{"formula": "Pt3Y2Si", "sg": "P-1, #2", "xc": "r2SCAN", "density ρ [g/cm³]": 11.37, "formation energy with respect to competing phases [meV per atom]": 46, "atomization energy per atom [eV per atom]": 6.25, "density of states at the Fermi level [per eV per atom]": 0.42}
{"formula": "AlGaCo4U4", "sg": "P4/m, #83", "xc": "PBEsol", "density ρ [g/cm³]": 13.07, "formation energy with respect to competing phases [meV per atom]": 110, "density of states at the Fermi level [per eV per atom]": 1.22}
{"formula": "skutterudite cobalt triarsenide", "xc": "r2SCAN", "density ρ [g/cm³]": 6.84, "formation energy with respect to competing phases [meV per atom]": -77, "atomization energy per atom [eV per atom]": 3.62, "expt.": "density 6.73 g/cm³ (skutterudite)"}
{"formula": "IrRuO5", "sg": "P4/nmm, #129", "xc": "r2SCAN+rVV10", "density ρ [g/cm³]": 6.82, "formation energy with respect to competing phases [meV per atom]": 313, "atomization energy per atom [eV per atom]": 4.74, "density of states at the Fermi level [per eV per atom]": 0.24}
{"formula": "LaGeP2", "sg": "P-1, #2", "xc": "r2SCAN+rVV10", "density ρ [g/cm³]": 5.13, "formation energy with respect to competing phases [meV per atom]": 105, "atomization energy per atom [eV per atom]": 4.71, "density of states at the Fermi level [per eV per atom]": 0.04}
{"formula": "Ir4OS7", "sg": "P2/m, #10", "xc": "r2SCAN+rVV10", "density ρ [g/cm³]": 8.78, "atomization energy per atom [eV per atom]": 5.07, "density of states at the Fermi level [per eV per atom]": 0.309}
{"formula": "iron(II) oxide", "sg": "P4_2/mmc, #131", "xc": "r2SCAN+U", "density ρ [g/cm³]": 4.90, "expt.": "FeO (cubic, Fm-3m): density 5700 kg/m³, or 5.7 g/cm³ (298 K)"}
{"formula": "Pt3AgO", "sg": "P2/m", "xc": "r2SCAN", "density ρ [g/cm³]": 16.01, "formation energy with respect to competing phases [meV per atom]": 53, "atomization energy per atom [eV per atom]": 4.73, "density of states at the Fermi level [per eV per atom]": 0.73}